Calculated properties

boron nitride (space group F4̄3m), C_N-C_N, charge -1, spin 1/2, about C2v symmetry, nucleus: N with 4 B at 1.56 to 1.59 Å, 2.58 Å from the atom with the most spin, mean of 2 alike; r2SCAN on HSE06 geometries (remark: in a test radical the isotropic part was over 25% off the all-electron value); ¹⁴N isotropic hyperfine coupling constant: 8.22 MHz; ¹⁴N dipolar HFCC A_dip (A∥ = A_iso + 2A_dip): 2.33 MHz
aluminium nitride, Zn_Al-C_N, charge -1, spin 1/2, about C3v symmetry, nucleus: N with 4 Al at 1.88 to 1.92 Å, 2.97 Å from the atom with the most spin, mean of 3 alike; HSE; ¹⁴N isotropic hyperfine coupling constant: 6.00 MHz; ¹⁴N dipolar HFCC A_dip (A∥ = A_iso + 2A_dip): 1.88 MHz; C_Q(¹⁴N): 0.11 MHz; EFG asymmetry parameter η: 0.09; atomic spin population (Voronoi partitioning): 0.034 electrons; net s-electron spin within the atom's projector augmented-wave sphere: 0.002 electrons